Simulation summary

When Sc2HfRu2 [Cmmm] is calculated with r2SCAN, the g(EF) is 0.40 per eV per atom.
When Ca2ScRh7P3 [I-4m2] is calculated with r2SCAN, the g(EF) is 0.52 per eV per atom.
When YScAuIn [F-43m] is calculated with r2SCAN, the g(EF) is 0.55 per eV per atom.
When Ca2CoIrN2 [Pmmm] is calculated with r2SCAN, the g(EF) is 0.21 per eV per atom.
We ran r2SCAN on Y8C3NSe4 [R-3m] and found that its g(EF) is 0.15 per eV per atom.
We ran r2SCAN on ZrTi2Te [Cmcm] and found that its g(EF) is 0.70 per eV per atom.
We ran r2SCAN+rVV10 on Sr2Pd3Bi3 [Immm] and found that its g(EF) is 0.30 per eV per atom.
When VNi5Pt2 [Pbam] is calculated with r2SCAN, the g(EF) is 1.21 per eV per atom.